Computed values

| Crystal | Symmetry | Case | Functional | E_f [eV per atom] | observed |
|---|---|---|---|---|---|
| Al2O6ScY | C2/c, no. 15 | - | r2SCAN | -3.60 | - |
| Ga2Mo3O12 | I-42d, no. 122 | - | r2SCAN+U | -1.85 | - |
| Ca3OS4Ti | P1, no. 1 | - | r2SCAN | -2.40 | - |
| CoCuFeNiO4 | Cm, no. 8 | - | r2SCAN+U | -1.24 | - |
| ZrVGe2 | Pbam | no spin | r2SCAN | -0.62 | - |
| Cl4Mn3Te2 | Pnnm, no. 58 | - | r2SCAN+rVV10 | -1.15 | - |
| NaCoTaO4 | C2/m | - | r2SCAN+U | -2.30 | - |
| Mg2Ga2PN5 | P21 | - | r2SCAN+rVV10 | -0.97 | - |
| CO2Ti2 | Pmn21, no. 31 | - | r2SCAN+rVV10 | -2.37 | - |
| HfMoO4 | P-1, no. 2 | - | r2SCAN+U | -2.95 | - |
| BaMnNb4O8 | P4/m | - | r2SCAN | -2.59 | - |
| Ga2PtS6Si | P42/m, no. 84 | - | r2SCAN+rVV10 | -0.70 | - |
| Ce6Fe2Ga | Immm, no. 71 | - | r2SCAN | -0.01 | - |
| PdIn2Se4 | Imma | - | r2SCAN+rVV10 | -0.54 | - |
| CaO4Ti2 | Pnma, no. 62 | - | r2SCAN+U | -3.27 | - |
| BiFMg2Se3 | P1, no. 1 | - | r2SCAN+rVV10 | -1.54 | - |
| rhombohedral FeF3 | R-3c | - | r2SCAN+U+rVV10 | -2.63 | formation enthalpy = -1020 kJ/mol |
| CoGeLiTi | F-43m, no. 216 | - | r2SCAN | -0.51 | - |
| H3Tb | Pm-3n, no. 223 | - | r2SCAN | -0.68 | - |
| KBe2TaO5 | R3m | - | r2SCAN | -2.83 | - |
| AlH2Mn8ScTi6 | P4/mmm, no. 123 | - | r2SCAN | -0.20 | - |
| Cd4O(OH)3Cl3 | C2/m | - | r2SCAN+rVV10 | -1.27 | - |
| CuMo2Pd | Pmma, no. 51 | - | r2SCAN | -0.01 | - |
| CrO7ScTa | P1, no. 1 | - | r2SCAN+rVV10 | -2.78 | - |
| Ba3C6He | R-3m, no. 166 | - | r2SCAN | 0.37 | - |
| Hg2Te | P-4m2, no. 115 | - | r2SCAN+rVV10 | -0.01 | - |
| luzonite-type In0.25Ga0.75As | - | - | r2SCAN+rVV10 | -0.40 | - |
| LiMnP | Pbam, no. 55 | - | r2SCAN | -0.74 | - |
| Ni2Pd | P-3m1 | - | r2SCAN+rVV10 | 0.07 | - |
| CoTe4Zn3 | P-4m2, no. 115 | - | r2SCAN+rVV10 | -0.39 | - |
| Y3AlSb4 | Pnma | - | r2SCAN+rVV10 | -0.95 | - |
| CuSiW | Cmcm, no. 63 | - | r2SCAN | -0.05 | - |